Simulation summary

When migration of the Cl interstitial in iridium oxide (P4_2/mnm) (at the energy minimum Cl displaces one O atom and sits on its lattice site) is calculated with r2SCAN meta-GGA (remark: not checked against measurements; an unconverged hop may be higher; a lower path may have been missed; reaching this path from the most stable site may cost more), the diffusion barrier along [001] without ZPE correction is 0.67 eV and the [001] migration barrier ΔE_mig including zero-point vibrational energy (ZPVE) is 0.64 eV.